Simulation summary

When MgZnO₂ (P4/mmm, tetragonal) is calculated with PBEsol, the E_f is -1.62 eV per atom.
When TaWN₂ (P6̄, hexagonal) is calculated with SevenNet-0 (machine-learned potential), the E_f is -0.51 eV per atom.
We ran SCAN on MoFeP₂ (P3̄m1, trigonal) and found that its E_f is -0.43 eV per atom.
We ran SCAN on In₅P₂As₂Sb (I4̄m2, tetragonal) (remark: doubtful: it includes the strain energy of another functional's geometry) and found that its E_f is -0.27 eV per atom.